RPBE//rev-vdW-DF2 run on formation of CH3* and N* from adsorbed CH3N on (010)-oriented ScSi with Sc/Si surface termination (Miller indices for c < a < b) (remark: not checked against measurements) finished: surface reaction energy ΔE, each adsorbate in its own cell = -0.52 eV
r2SCAN + harmonic transition-state theory run on Ge dangling bond bonded to two Si atoms and one Ge atom near the interface between SiO2 and fully relaxed Si0.5Ge0.5(001), 0.5 Å into the Si0.5Ge0.5 from interface 2, total charge 0, reaction: Ge-H → H in one of that atom's back bonds (remark: one path at one site in one model; only H's modes are counted, with one too many at the saddle; no tunnelling; the same calculation in HSE06 missed its lab check) finished: kf,H/kf,D at 125 °C = 1.3, kf,H/kf,D at 400 °C = 1.1
RPBE//rev-vdW-DF2 run on surface reaction CH3C(CH2)(CH3)N(a) → CH3C(CH2)CH3(a) + N(a) on the Si termination of Mo3Si(110) in the presence of 14.8 preadsorbed Si atoms per nm², 1.35 nm² cell (remark: the surface itself rearranges; the layer rearranges into a higher form than its reference, and a lower one may exist; an adsorbed state may be short-lived; the layer rearranges into a lower form than its reference; the layer has a lower arrangement that the search missed; the barrier may be too low, as DFT didn't follow the whole path) finished: transition-state energy relative to the separately adsorbed products = 0.93 eV
PBEsol on HSE06 geometries run on quartz (SiO2) (P3221), Sn_{Si}–As_{Si} center, charge 0, spin 1/2, about C1 symmetry, nucleus: O with 1 Si at 1.63 Å and 1 As at 1.75 Å, 1.75 Å from the atom with the most spin (remark: this charge is never the stable one) finished: a_iso(¹⁷O) = -40.2 MHz, ¹⁷O anisotropic hfi parameter (A∥ − a)/2 = -9.95 MHz, ¹⁷O nuclear quadrupole coupling e²Qq/h = -7.00 MHz, spin density integrated over the atom's Voronoi cell = 0.059 electrons
RPBE//r2SCAN+rVV10 run on 6-coordinate surface site on α-AlF3(01-12), reaction Al(hfac)2* + F* + Hhfac(g) → Al(hfac)3* + HF(g) at a top Al atom (originally bonded to 6 F), 1.92 nm² cell (remark: not checked against measurements; a state may be metastable) finished: ligand-uptake reaction energy = 1.84 eV
r2SCAN-D4//ωB97X-D3(BJ) run on product complex of the gas-phase ligand exchange PtH(CH3)(cod) + BH3 → PtH2(cod) + BH2CH3, singlet; cod: 1,5-cyclooctadiene (remark: not checked against measurements) finished: enthalpy relative to the separated reactants at 298 K = -154.4 kJ/mol
PBEsol run on BaTiO3–BaSnO3 perovskite superlattice with (001) orientation, 1 and 1 cation planes in turn, stress-free, space group Amm2, pseudocubic axes a ≤ b (remark: the same calculation in PBEsol on the r2SCAN+rVV10 structure missed its lab check) finished: electronic dielectric constant along a = 5.07, b-axis optical permittivity = 5.07, high-frequency relative permittivity parallel to the c axis = 5.23
r2SCAN run on gallium zinc oxide (amorphous, 1 Ga per 5 Zn), O atom (bonded to 1 Ga and 3 Zn; 3.19 Å from the defect) at an O vacancy (charge 0; the missing O was bonded to 1 Ga and 3 Zn; nearest metals Zn at 1.4 Å, Zn at 1.8 Å, Zn at 1.9 Å, Ga at 3.0 Å and Zn at 3.4 Å) (remark: not checked against measurements; a learned potential made the glass; includes a lasting rearrangement of the glass; with the core hole its sign may differ) finished: ΔEB(O 1s, initial state) with respect to the pristine-film O average = 0.34 eV, initial-state oxygen 1s core-electron binding energy minus that of the same atom without the defect = -0.30 eV
harmonic transition-state theory on rev-vdW-DF2 run on reaction ScCp2Cl* → ScCp2* + Cl* on Al/Sc-terminated Al3Sc(111) precovered with 6.9 Cl per nm², 2.03 nm² cell (remark: this method missed its lab check on clean surfaces' barriers; an adsorbed state may be short-lived; the barrier may be too high, as the path starts above the reactants' lowest state; may be too fast, as any rise to the separated fragments isn't counted) finished: log10 kf(200 °C) in s⁻¹ = 2.6, log10 kf(300 °C) in s⁻¹ = 4.2, log10 kf(400 °C) in s⁻¹ = 5.2
r2SCAN ΔSCF run on indium gallium oxide (amorphous, 1 In per 1 Ga), In atom (with a share of the trapped electrons; neighbours O at 2.24, 2.25, 2.29, 2.31 and 2.61 Å; nearest metal Ga at 3.15 Å; 1.74 Å from the defect) at an O vacancy (charge 0; the missing O was bonded to 3 In and 1 Ga; nearest metals In at 1.7 Å, In at 2.0 Å, In at 2.4 Å, Ga at 2.4 Å and Ga at 3.4 Å) (remark: not checked against measurements; a learned potential made the glass) finished: In 3d core-level binding energy shift relative to the In average in the defect-free film = -0.62 eV
ωB97X-D3(BJ) run on gas-phase abstraction Cu(P(CH3)3)(acac) + NH2 → Cu(CH3C(O)CHC(CH2)O)(P(CH3)3) + NH3, acac: acetylacetonate finished: first product's Hirshfeld charge on copper = 0.28 e, new N–H bond length in the second product = 1.01 angstrom, MBO of the newly formed N–H bond in product 2 = 1.00, N Hirshfeld charge (product 2) = -0.33 e
r2SCAN on HSE06 geometries run on 4H-SiC, C_{i}–S_{C} center, 4H polytype, charge +1, spin 1/2, on the hexagonal site of C, about C1 symmetry, nucleus: Si with 4 C at 1.73 to 1.89 Å, 1.73 Å from the atom with the most spin finished: spin density integrated over the atom's Voronoi cell = 0.016 electrons
DD-PBE0 on HSE06 geometries run on m-ZrO2, Au_{Zr}, charge +2, spin 1/2, about C1 symmetry, nucleus: Zr with 7 O at 2.03 to 2.28 Å, 2.17 Å from the atom with the most spin (remark: the isotropic part lacks core polarization) finished: ⁹¹Zr dipolar hyperfine term T (A∥ = a_iso + 2T) = -0.45 MHz
binary-encounter-Bethe (BEB) theory on G0W0 levels//ωB97X-D3(BJ) run on gaseous Cu(OEt), name: ethoxocopper (remark: not checked against measurements) finished: ionization rate constant Kiz for Maxwellian electrons at Te = 2 eV = 4e-16 m³/s, ionization rate constant Kiz for Maxwellian electrons at Te = 3 eV = 2.8e-15 m³/s, ionization rate constant Kiz for Maxwellian electrons at Te = 5 eV = 1.6e-14 m³/s, ionization rate constant Kiz for Maxwellian electrons at Te = 10 eV = 8.1e-14 m³/s
HSE06 run on bixbyite In2O3 (Ia-3), P_{O}, charge +2, spin 1/2, about C1 symmetry, nucleus: In with 5 O at 2.11 to 2.23 Å and 1 P at 2.74 Å, 2.74 Å from the atom with the most spin (remark: this charge is never the stable one; the isotropic part lacks core polarization) finished: Fermi contact hyperfine parameter a of ¹¹⁵In = -2.22 MHz, axial hyperfine parameter b for indium-115 (with A∥ = a + 2b) = 21.5 MHz
HSE06 on r2SCAN geometries run on indium gallium oxide (amorphous, 3 In per 1 Ga), O atom (bonded to 1 In and 2 Ga at 1.84 to 2.15 Å), defect-free, quenched sample 5 (remark: such values missed their lab check; a learned potential made the glass) finished: C_Q(¹⁷O) = 5.05 MHz